Simulation summary

Crystal  Functional  Remark  Result
SiCaOx glass (Si:Ca = 63:37)  r²SCAN+rVV10  a learned potential made the glass  mass density 2.697 g/cm3; Young's modulus E 68.298 GPa; average cation coordination 4.838; average nearest-neighbor bond length 1.997 Å; formation energy -3.138 eV per atom
amorphous Sb24Ge16Se60  a learned potential  -  mass density 4.751 g/cm3; number density 32.426 atoms/nm³; average number of nearest neighbors per atom 2.674
Al-La-O-N glass (cation ratio Al:La = 60:40, N/(N+O) = 0.44)  r²SCAN+rVV10  a learned potential made the glass  mass density 4.723 g/cm3; Young's modulus E 110.257 GPa; average cation coordination 4.981; average nearest-neighbor bond length 2.198 Å; formation energy -2.500 eV per atom
YAlSiOx glass (Y:Al:Si = 40:35:25)  a learned potential  -  mass density 3.767 g/cm3; number density 76.307 atoms/nm³; mean coordination of the cations 5.142
Sn-doped In2O3 glass (21 cation % Sn)  r²SCAN+rVV10  a learned potential made the glass  mass density 6.768 g/cm3; Young's modulus E 104.052 GPa; average cation coordination 5.667; average nearest-neighbor bond length 2.137 Å; formation energy -1.766 eV per atom
Co–Fe–P glass (51 at.% Co, 29 at.% Fe and 20 at.% P)  r2SCAN meta-GGA  a learned potential made the glass  mass density 7.76 g/cm3
amorphous Al82Hf18 oxide  r²SCAN+rVV10  a learned potential made the glass  mass density 4.64 g/cm3
amorphous Al52Zr21P15Sr12 oxide  r²SCAN+rVV10  a learned potential made the glass  mass density 3.715 g/cm3; Young's modulus E 99.286 GPa; average cation coordination 5.137; average nearest-neighbor bond length 1.998 Å; formation energy -3.213 eV per atom
amorphous Zn69In31 oxide  r²SCAN+rVV10  a learned potential made the glass  mass density 6.098 g/cm3; Young's modulus E 97.594 GPa; average cation coordination 4.562; average nearest-neighbor bond length 2.049 Å; formation energy -1.614 eV per atom
Si-Al-O-N glass (cation ratio Si:Al = 89:11, N/(N+O) = 0.35)  r²SCAN+rVV10  a learned potential made the glass  mass density 2.63 g/cm3
amorphous Sb24As18Se58  r²SCAN+rVV10  a learned potential made the glass  mass density 4.87 g/cm3
Fe–Ta–B glass (78 at.% Fe, 5 at.% Ta and 17 at.% B)  r2SCAN meta-GGA  a learned potential made the glass  mass density 8.173 g/cm3; average number of nearest neighbors per atom 12.33; average nearest-neighbor bond length 2.515 Å; formation energy 0.046 eV per atom